DFT results

NdPtSiF (P4/nmm)
functional: DFT (r2SCAN)
theoretical density: 9.24 g/cm3
E$_{compound}$ − E$_{competing}$ phases: 197 meV per atom
D(E$_F$): 0.48 per eV per atom

Ga2 Hg1 Mg6 (P$\bar{6}$2m)
functional: DFT (r2SCAN)
theoretical density: 4.45 g/cm3
atomisation energy per atom: 1.98 eV atom⁻¹
D(E$_F$): 0.426 per eV per atom

GeBrCl (Pnma)
functional: r2SCAN+rVV10
theoretical density: 3.91 g/cm3
E$_{compound}$ − E$_{competing}$ phases: 31 meV per atom
atomisation energy per atom: 3.02 eV atom⁻¹

B1 C1 Lu1 (Cmcm)
functional: DFT (PBE)
theoretical density: 9.17 g/cm3
E$_{compound}$ − E$_{competing}$ phases: 37 meV per atom
atomisation energy per atom: 6.56 eV atom⁻¹
D(E$_F$): 0.17 per eV per atom

Li2 Si1 Zn3 (P6$_3$/mmc)
functional: DFT (PBE)
theoretical density: 4.23 g/cm3
E$_{compound}$ − E$_{competing}$ phases: 44 meV per atom
atomisation energy per atom: 2.01 eV atom⁻¹
D(E$_F$): 0.22 per eV per atom

La2Yb2Sb3 (I-4)
functional: DFT (r2SCAN)
theoretical density: 7.54 g/cm3
atomisation energy per atom: 4.08 eV atom⁻¹
D(E$_F$): 0.668 per eV per atom

Cd1 In3 Sb4 (P$\bar{4}$3m)
functional: r2SCAN+rVV10
theoretical density: 5.70 g/cm3
E$_{compound}$ − E$_{competing}$ phases: 63 meV per atom
atomisation energy per atom: 2.65 eV atom⁻¹
D(E$_F$): 0.35 per eV per atom

Ca1 Cl2 O4 (Ccce)
functional: r2SCAN+rVV10
theoretical density: 2.96 g/cm3
E$_{compound}$ − E$_{competing}$ phases: 232 meV per atom
atomisation energy per atom: 3.33 eV atom⁻¹
measured: Ca1 Cl2 O4 (phase not stated): density = 2.71 g/cm³ (298 K)

Au1 Li3 (P6$_3$/mmc)
functional: DFT (r2SCAN)
theoretical density: 5.77 g/cm3
E$_{compound}$ − E$_{competing}$ phases: 23 meV per atom
atomisation energy per atom: 2.41 eV atom⁻¹
D(E$_F$): 0.32 per eV per atom

Zr3Cd2 (I4/mmm)
functional: DFT (r2SCAN)
theoretical density: 7.52 g/cm3
E$_{compound}$ − E$_{competing}$ phases: -1 meV per atom
atomisation energy per atom: 3.98 eV atom⁻¹
D(E$_F$): 0.75 per eV per atom

H1 K2 Nb1 O4 (Cc)
functional: DFT (r2SCAN)
theoretical density: 3.69 g/cm3
E$_{compound}$ − E$_{competing}$ phases: -11 meV per atom
atomisation energy per atom: 5.02 eV atom⁻¹

SnP2S6 (R3)
functional: r2SCAN+rVV10
theoretical density: 3.04 g/cm3
E$_{compound}$ − E$_{competing}$ phases: -48 meV per atom
atomisation energy per atom: 3.60 eV atom⁻¹

Na1 O6 Te2 (P1)
functional: DFT (r2SCAN)
theoretical density: 4.88 g/cm3
E$_{compound}$ − E$_{competing}$ phases: 39 meV per atom
atomisation energy per atom: 3.71 eV atom⁻¹

ordered Cr$_2$Se$_{1.5}$S$_{1.5}$ (R3)
functional: DFT (r2SCAN)
theoretical density: 4.78 g/cm3
E$_{compound}$ − E$_{competing}$ phases: 13 meV per atom
atomisation energy per atom: 3.97 eV atom⁻¹

B1 Sc2 (R$\bar{3}$m)
functional: DFT (r2SCAN)
theoretical density: 3.23 g/cm3
E$_{compound}$ − E$_{competing}$ phases: 18 meV per atom
atomisation energy per atom: 5.18 eV atom⁻¹
D(E$_F$): 0.55 per eV per atom

Cr1 F6 Mo1 (R$\bar{3}$)
functional: r2SCAN+U
theoretical density: 4.23 g/cm3
E$_{compound}$ − E$_{competing}$ phases: -6 meV per atom